Computed values

Calculations on a surface O atom (bonded to 3 Zr, and to Si of the adsorbate; 0.6 Å below the adsorbate-free surface's top heavy atom) beside intact adsorbed Si2Cl6 on hydroxylated (-111) face of monoclinic-phase ZrO2 bearing 4.5 bridging OH groups per square nanometer (coverage 0.75 per nm²) with HSE06 ΔSCF on r2SCAN+rVV10 geometries (remark: its lab check passed, but had no case like this; partly dissociated, with a bond stretched by over 18%; a bond of the surface opens) yield an O 1s BE (vs. E_vac of the adsorbate-free surface, one-point calibration to experiment) of 535.57 eV and an EB(O 1s) − EB(substrate O 1s) of 0.94 eV.
Calculations on a surface O atom (bonded to 2 H and La; donating an H bond to O; 0.1 Å above the adsorbate-free surface's top heavy atom) beside intact adsorbed acetylacetone (enol) on La2O3(0001) (hexagonal, hydroxylated, 10.0 OH/nm²) (coverage 0.83 per nm²) with PBEsol ΔSCF on r2SCAN+rVV10 geometries (remark: its lab check passed, but had no case like this; one of several forms of this termination; the surface is metastable, as it has a lower form; at best metastable, as a reacted form is lower; a bond of the surface opens; a little less sure, as it converged slowly) yield an O 1s BE (vs. E_vac of the adsorbate-free surface, one-point calibration to experiment) of 536.82 eV.